Q: What does PBEsol ΔSCF on r²SCAN+rVV10 geometries give for a surface Si atom (bonded to Cl and Si, and to 2 O of the adsorbate; 1.3 Å below the adsorbate-free surface's top heavy atom; one of 2 alike) beside reacted RuO4 (split into Ru (on Si) and 4 × O (on Si)) on Cl/Si(100)-(2×1) (1 ML, one Cl per dimer atom) (at a coverage of 0.85/nm²) (remark: its lab check passed, but had no case like this; other products may be lower)?
A: The Si 2p3/2 binding energy (referenced to the vacuum level of the adsorbate-free surface, calibrated to one measured line) is 107.66 eV and the binding energy offset of the silicon 2p3/2 photoemission peak from the substrate's own peak is 2.65 eV.

Q: What does r²SCAN ΔSCF on r²SCAN+rVV10 geometries give for a Si atom (in C6H14NSi; bonded to N and 2 C, and to O of the surface) of the adsorbed product of the step O-H* + SiMe3(NC4H8) → O-SiMe2(NC4H8)* + CH4 on non-crystalline SiO₂ carrying 4.1 OH per nm² of surface (at a coverage of 0.69/nm²) (remark: its lab check passed, but had no case like this; one small patch, and a learned potential made the glass; the surface is metastable, as it has a lower form; the product may have lower forms)?
A: The Si 2p3/2 binding energy (referenced to the vacuum level of the adsorbate-free surface, calibrated to one measured line) is 107.02 eV, the binding energy offset of the silicon 2p3/2 photoemission peak from the substrate's own peak is -1.84 eV, the initial-state contribution to the substrate-referenced silicon 2p3/2 binding-energy shift is -1.61 eV and the final-state component of the Si 2p3/2 CLS (referenced to the substrate line) is -0.23 eV.